Computed values

RPBE//r2SCAN+rVV10 predicts that the ligand transfer O* + PCl3 → O-PCl2* + Cl*, which hands Cl to a top Si atom (originally bonded to 4 O) on amorphous SiO2 with 1.4 free OH per nm² (1.45 nm² cell) (remark: not checked against measurements; one patch of a glass that a learned potential made; the site is in a strained three-membered ring; the surface is metastable, as it has a lower form) has a pre-reaction adsorption energy, negative for a bound state of 0.34 eV, a ΔE_rxn (separated reactants → product) of -0.30 eV and a product energy relative to the isolated reactants, at the most favourable site found of -0.39 eV.

RPBE//r2SCAN+rVV10 predicts that the etch step (*Si)2SiCl2 + F(g) → (*Si)SiCl2F + *Si• (F• breaking the Si-Si back bond; once the site has reacted with 1 Cl2) on (111) surface of silicon with one Cl atop every top-layer Si atom (in-plane supercell area: 1.15 nm2) (remark: not checked against measurements; an adsorbed atom starts beneath the surface; includes the strain of a crowded layer) has a pre-reaction adsorption energy, negative for a bound state of -0.54 eV.